compound; symmetry; functional; NLO coefficient d_powder [pm/V]; d_max for E(2ω) ∥ E(ω) [pm/V]; Miller's ratio [pm/V]
tetragonal MoY2SiO8; I-4; r2SCAN meta-GGA; 4.07; 5.56; 0.113